TiPtSi2 (Pmn21), -1.5% biaxial strain in the (001) plane by SevenNet-l3i5 (machine-learned potential) => strain-induced change in total energy 3.630 meV/atom, mean in-plane stress (negative in compression) -2.723 GPa
orthorhombic MgCd2Zn2Te5 (Imm2, No. 44), +2% biaxial strain in the (001) plane, other dimensions held by PET-OMAD-S (machine-learned potential) => strain-induced change in total energy 6.725 meV/atom, mean in-plane stress (negative in compression) 1.653 GPa
tetragonal HfZrNbN3 (I4mm, No. 107), +1.6% biaxial strain in the (001) plane, other dimensions held by PET-MAD-S 1.6 (machine-learned potential) => strain-induced change in total energy 10.85 meV/atom, mean in-plane stress (negative in compression) 8.920 GPa
monoclinic Ti3PtSi4 (P2_1/m, No. 11), +2.4% uniaxial strain along [100], other dimensions held by PET-MAD-S 1.6 (machine-learned potential) => strain-induced change in total energy 5.006 meV/atom, longitudinal stress in uniaxial tension (+) or compression (−) 4.430 GPa
delafossite CuAlO2 (R-3m), -1.2% biaxial strain in the (0001) plane by rigid-ion Morse (force field) => strain-induced change in total energy 3.549 meV/atom, mean in-plane stress (negative in compression) -4.938 GPa
NaTi2O3 (P-3m1), -1.2% uniaxial strain along [11-20] by MACE-MPA-0 (machine-learned potential) => strain-induced change in total energy 0.628 meV/atom, longitudinal stress in uniaxial tension (+) or compression (−) -1.571 GPa
CuZn2GaS4 (I-42m), +0.75% uniaxial strain along [001] by PBEsol => strain-induced change in total energy 0.193 meV/atom, longitudinal stress in uniaxial tension (+) or compression (−) 0.464 GPa
rhombohedral Hf3NbN4 (R-3m, No. 166), -3% biaxial strain in the (0001) plane by PET-OMAD-S (machine-learned potential) => strain-induced change in total energy 24.62 meV/atom, mean in-plane stress (negative in compression) -11.58 GPa
monoclinic SiSn (Cm, No. 8), -2% biaxial strain in the (010) plane by PET-OMAD-S (machine-learned potential) => strain-induced change in total energy 7.131 meV/atom, mean in-plane stress (negative in compression) -2.114 GPa
cubic AsTe (Fm-3m, No. 225), -0.5% biaxial strain in the (111) plane by PBE => strain-induced change in total energy 0.165 meV/atom, mean in-plane stress (negative in compression) -0.256 GPa
rhombohedral GaAlO3 (R3c, No. 161), -3% uniaxial strain along [0001] by SevenNet-l3i5 (machine-learned potential) => strain-induced change in total energy 8.727 meV/atom, longitudinal stress in uniaxial tension (+) or compression (−) -9.841 GPa
GaAlAs2 (Cm), +1% biaxial strain in the (001) plane by GFN1-xTB (tight binding) => strain-induced change in total energy 1.385 meV/atom, mean in-plane stress (negative in compression) 0.964 GPa